missing oxygen atom in amorphous Ga-Zn oxide with an Ga-to-Zn atomic ratio of 2:1, 168-atom cell, configuration 3, Fermi energy at the conduction band edge, ½O$_2$ reference by HISS (remark: a learned potential made the glass; not checked against measurements) -> formation energy of the most stable site plus percolation barrier for migration, charge +2 6.02 eV
missing oxygen atom in amorphous In-Zn oxide with an In-to-Zn atomic ratio of 5:1, 174-atom cell, configuration 1, Fermi energy at the conduction band edge, ½O$_2$ reference by r2SCAN meta-GGA (remark: a learned potential made the glass; not checked against measurements) -> formation energy of the most stable site plus percolation barrier for migration, charge +2 2.27 eV